An ultrathin sheet of Bi2SeTe2 was studied in MS2 (remark: doubtful), where its conduction band minimum below the vacuum level equals 4.30 eV.
An ultrathin sheet of InS (-0.75% uniaxial strain in its plane, at right angles to a shortest lattice vector) was studied in PBEsol, where its conduction band minimum below the vacuum level equals 4.44 eV.
An ultrathin sheet of ordered Mg0.5Cd0.5Cl2 (+0.75% biaxial strain in its plane) was studied in revPBE+D3(BJ), where its conduction band minimum below the vacuum level equals 3.36 eV.
Within PBEsol, an ultrathin sheet of HfS2 (-2% uniaxial strain along a shortest lattice vector) is found to have a conduction band minimum below the vacuum level of 5.32 eV.
Within HSE06@PBE, an ultrathin sheet of ordered SiAs0.5P0.5 (+2% biaxial strain in its plane) (remark: doubtful) is found to have a conduction band minimum below the vacuum level of 3.68 eV.
A sheet of PbS was studied in HSE06@PBE, where its conduction band minimum below the vacuum level equals 2.50 eV.
An ultrathin sheet of HfO2 (on the lattice of PtO2) was studied in optB88-vdW, where its conduction band minimum below the vacuum level equals 3.42 eV.
Within PBEsol, an ultrathin sheet of WSeTe (-0.5% biaxial strain in its plane) (remark: doubtful) is found to have a conduction band minimum below the vacuum level of 3.87 eV.